Calculated properties

Task: estimate the HSE06 on r2SCAN geometries result for an In atom (bonded to 5 O; 3.63 Å from the defect) at interstitial H (charge -1; as H on metal; nearest metals In at 1.8 Å, Ga at 2.5 Å, Ga at 2.8 Å, Ga at 2.9 Å and Ga at 3.0 Å) in amorphous indium gallium oxide with an atomic In:Ga ratio of 2:1 (remark: such values missed their lab check, which had only other elements; a learned potential made the glass; usually not the lowest form at this charge; includes a lasting rearrangement of the glass).
Answer: quadrupole coupling C_Q of ¹¹⁵In 217 MHz

Q: What does LAK on r2SCAN geometries give for an In atom (bonded to 5 O at 2.04 to 2.20 Å) in amorphous oxide with a metal composition of In:Ga:Zn = 2:1:2 (defect-free, quenched sample 6) (remark: such values missed their lab check, which had only other elements; a learned potential made the glass)?
A: The quadrupole coupling C_Q of ¹¹⁵In is 244 MHz.

Q: What does r2SCAN with semicore states give for an In atom (bonded to 6 O at 2.09 to 2.31 Å) (the higher in coupling of 2 such) in amorphous oxide with a metal composition of In:Ga:Zn = 10:1:1 (defect-free, quenched sample 5) (remark: such values missed their lab check, which had only other elements; a learned potential made the glass)?
A: The quadrupole coupling C_Q of ¹¹⁵In is 239 MHz.

Task: estimate the DFT-r2SCAN result for an In atom (bonded to 5 O; 3.46 Å from the defect) at an O vacancy (charge +2; the missing O was bonded to 2 In and 1 Ga; nearest metals Ga at 1.8 Å, In at 2.4 Å, In at 2.6 Å, Zn at 3.2 Å and In at 3.5 Å) in amorphous oxide with a metal composition of In:Ga:Zn = 5:1:6 (remark: such values missed their lab check, which had only other elements; a learned potential made the glass).
Answer: quadrupole coupling C_Q of ¹¹⁵In 234 MHz and field-gradient asymmetry η 0.44